Computed values

When FeAmI6 [C2/m, #12] is calculated with r2SCAN+U+rVV10, the bare plasma frequency ωpl is 0.90 eV, the rms electron group velocity at EF is 1.59 ×10⁵ m/s, the figure of merit ρ0λ is 108 ×10⁻¹⁶ Ω m², the minimum plasma frequency is 0.65 eV, the maximum Drude plasma frequency is 1.10 eV and the product of bulk resistivity and mean free path (ρ0λ) along the optimal axis is 83.2 ×10⁻¹⁶ Ω m².

We ran r²SCAN on TaCo6Al5 [Cmmm, #65] and found that its nearest-neighbour Co–Al distance is 2.48 Å and its nearest-neighbour Ta–Co distance is 2.51 Å.

We ran r2SCAN+rVV10 on cesium hexachlorobismuthate(III) [C2/c, #15] and found that its effective mass of electrons is 1.20 m0.

We ran HSE06 on CdCr2PaO8 [I-4m2, #119] and found that its maximum absolute local magnetic moment on Cr (atomic-sphere integration) is 1.51 μ_B.

We ran r2SCAN+rVV10 on C21H15FO [C2, #5] and found that its effective electron mass at 18° to the a* axis is 1.6 m0, its electron effective mass in a direction tilted 18 degrees from the c axis is 2.4 m0 and its electron effective mass me* along the b direction is 5.4 m0.

We ran r2SCAN+rVV10 on CH3LaO7S [P43, #78] and found that its calculated bandgap energy is 5.0 eV.

We ran HSE06 on CaPdSi [Imm2, #44] and found that its calculated bandgap energy is 0.0 eV.

We ran r²SCAN on Nb6Zn7 [R-3m] and found that its spectral extent of optical hyperbolicity is 0.00 eV and its average interband ε₂ between 800 and 2500 nm is 48.